RPBE//rev-vdW-DF2 predicts that the dissociation of adsorbed CCHCHC to adsorbed CHCHC and C on the Ru(0001) surface with atomic oxygen preadsorbed at a coverage of 9.8 nm⁻² (A = 1.02 nm²) (remark: the barrier may be too high, as the path starts above the reactants' lowest state) has an intrinsic activation energy of the surface step, from the adsorbed reactant of 2.59 eV, a reverse reaction barrier with respect to separately adsorbed products of 0.99 eV and a change in apparent activation energy relative to the clean surface, both measured from the gas phase of 2.78 eV.